Calculated properties

## a single Hf adatom on Ru(10-10)
PBEsol results
remark: the same calculation in r2SCAN+rVV10 missed its lab check on barriers; the search for paths was incomplete
lowest-barrier direction's hop activation energy: 0.073 eV
Ea for hopping along the second-fastest diffusion direction: 1.296 eV

## a single In adatom on Ta(110)
PBEsol results
remark: the same calculation in r2SCAN+rVV10 missed its lab check on barriers
lowest-barrier direction's hop activation energy: 0.137 eV

## individual Mn atom on the (0001) surface of Re
r2SCAN+rVV10 results
remark: this method missed its lab check on barriers
lowest-barrier direction's hop activation energy: 0.111 eV

## individual Sb atom on the (111) surface of Ir
r2SCAN+rVV10 results
remark: this method missed its lab check on barriers
lowest-barrier direction's hop activation energy: 0.331 eV

## lone V ad-atom on Cu(110)
PBEsol results
remark: the same calculation in r2SCAN+rVV10 missed its lab check on barriers; the adatom is metastable, as it's lower once it enters or rearranges the surface
lowest-barrier direction's hop activation energy: 0.179 eV
Ea for hopping along the second-fastest diffusion direction: 1.561 eV
activation energy for adatom exchange with a surface atom: 0.254 eV